We ran r²SCAN on interstitial H near the interface of amorphous SiO2 on β-Ga2O3(010) (5.3 Å into the β-Ga2O3 from interface 2, bonded to 1 O at charge +1, bonded to 1 O at charge -1) (remark: one site in one model; shallow levels aren't counted) and found that its stable charge across the gap of β-Ga2O3 is 1 e.